crystal  space group  case  method  remark  result
Co₃Ni₂Si₁₀  C2/m, #12  -3% uniaxial strain along [010]  DFT (PBE)  -  length of lattice vector a 12.67 angstrom; length of lattice vector b 3.686 angstrom; unit-cell edge length c 9.370 angstrom; density 4.971 g/cm3; average nearest-neighbor distance ⟨d_NN⟩ 2.304 angstrom; min. Ni–1NN distance 2.315 angstrom
ordered Mg₀.₂₅Zn₀.₇₅O  P3m1, #156  -1.5% biaxial strain in the (10-10) plane  DFT (PBEsol)  -  hole effective mass (harmonic mean over directions) 0.692 m_e; energy relative to the unstrained structure 3.156 meV atom⁻¹; average of the two in-plane principal stresses (tension taken as positive) -2.634 GPa
NiCdGa4Bi4  C222  -  PET-OMat-S (machine-learned potential)  without LO-TO splitting  highest optical phonon frequency at Γ 178 cm⁻¹
W₂Co₂CuAl₃  Pmmm, #47  at 12 GPa  DFT (PBE)  -  density of states within about 0.2 eV of the Fermi energy 0.722 states/eV per atom
BaSrHf₂O₆  P4/mmm, #123  -1% uniaxial strain along [110]  DFT (PBE)  doubtful  hole effective mass (harmonic mean over directions) 1.296 m_e
ordered InP₀.₅As₀.₅  P-4m2, #115  +1.6% biaxial strain in the (110) plane  DFT (LDA)  -  energy relative to the unstrained structure 3.177 meV atom⁻¹; average of the two in-plane principal stresses (tension taken as positive) 1.220 GPa
TaNb₆N₇  R-3m, #166  -  PET-MAD-S 1.6 (machine-learned potential)  -  c44 146.9 GPa
ordered Sn₀.₂₅Si₀.₇₅  P-4m2, #115  -  GW (G0W0 from PBEsol)  -  calculated band gap 0.56 eV